Calculated properties

amorphous SiO2 surface with an OH density of 4.1 nm⁻², etch step (*O)2SiF(OH) + HF(g) + HF(g) → (*O)SiF2(OH) + *OH + HF(g) (HF breaking the Si-O back bond, with a second HF as the proton's relay), Si site with initial d(Si–F) = 1.59 Å and d(Si–O) = 1.59, 1.61, 1.63 Å, 1.45 nm² supercell
functional: r2SCAN+rVV10
remark: not checked against measurements; one patch of a glass that a learned potential made; one site of one small amorphous model; the reference surface relaxed to a lower form; the surface is metastable, as it has a lower form
total adsorption energy of both molecules before reaction, negative if bound: -1.26 eV
reaction energy from the separated reactants to the separated products: -0.35 eV
most favorable ΔEr among the sites examined, with reactants and products both at infinite separation: -0.73 eV
reaction energy before product desorption, relative to the separated reactants: -1.08 eV

mono-H-terminated Si(100)-(2×1) (one H bonded to each dimer atom), etch step (*Si)2Si(OH)2 + H2O(g) + NH3(g) → (*Si)Si(OH)3 + *SiH + NH3(g) (H2O breaking the Si-Si back bond, with NH3 as the proton's relay; once the site has reacted with 1 H2O), 1.18 nm^2 surface supercell
functional: HSE06-D3(BJ)//r2SCAN+rVV10
remark: not checked against measurements
total adsorption energy of both molecules before reaction, negative if bound: -1.03 eV
reaction energy from the separated reactants to the separated products: -0.65 eV
most favorable ΔEr among the sites examined, with reactants and products both at infinite separation: -0.73 eV
reaction energy before product desorption, relative to the separated reactants: -1.18 eV
product desorption energy: 0.53 eV

β-Si3N4(0001) with 6.0 NH2 and 6.0 NH per nm², etch step (*N)2(*NH)SiF + H2O(g) + H2O(g) → (*N)2SiF(OH)···*NH2 + H2O(g) (H2O adding across the Si-N back bond (to *NH), with a second H2O as the proton's relay), 1.50 nm² cell
functional: ωB97M-V//r2SCAN+rVV10
remark: not checked against measurements
total adsorption energy of both molecules before reaction, negative if bound: -0.90 eV
reaction energy from the separated reactants to the separated products: 0.64 eV
reaction energy before product desorption, relative to the separated reactants: 0.27 eV
product desorption energy: 0.37 eV